r2SCAN gives Ta4AlC3 MAX phase a plasma energy of 3.5 eV, a root mean square Fermi speed of 0.42 ×10⁶ m/s, a coupling weighted logarithmic mean phonon energy of 24 meV, a coupling weighted root mean square phonon energy of 41 meV, a lambda times mean square phonon energy of 910 meV² and a phonon energy below which half of lambda lies of 20 meV.

r2SCAN predicts that Ag2BiAlS4 (space group Pmn21, no. 31) has an elastic constant (C11) of 111 GPa, an elastic constant (C12) of 48.6 GPa, an elastic constant (C13) of 51.2 GPa, an elastic constant (C22) of 51.7 GPa, an elastic constant (C23) of 25.2 GPa and an elastic constant (C33) of 69.2 GPa.